DFT results

Compound & Case & Theory & Remark & ³³S principal hyperfine coupling constant of smallest magnitude [MHz] & ³³S A-tensor eigenvalue with the middle absolute value [MHz] & Largest-magnitude principal value of the ³³S hyperfine tensor [MHz] \\
\hline
c-Si & nearest-neighbor Cᵢ–S(Si) pair, charge +1, spin 1/2, about Cs symmetry, nucleus: S with 1 C at 1.74 Å and 2 Si at 2.26 Å, part of the defect, 1.74 Å from the atom with the most spin & hybrid DFT (HSE06) & the isotropic part lacks core polarization & -6.40 & -7.48 & -10.2 \\